Computed values

diamond-cubic Ge in Fd-3m, interstitial F next to interstitial H, at the measured lattice, charge 0, C3v symmetry, atom: the defect's H, with 2 Ge as neighbours
functional: DFT-r2SCAN
remark: the structure may be metastable in r2SCAN
bond angle Ge-H-Ge: 180 degrees